Computed values

MoN8 (space group P4/mcc) by DFT (r2SCAN) => cell volume per atom 18.4 A^3/atom
YRhWO6 (space group P21) by DFT (r2SCAN) => cell volume per atom 12.3 A^3/atom